DFT results

Formula & Symmetry & Theory & Bulk modulus B0 [GPa] \\
\hline
ZnCd2S3 & P3m1, #156 & r2SCAN & 65 \\
Cd5HgS4Se2 & P3m1 & Stillinger-Weber (force field) & 59 \\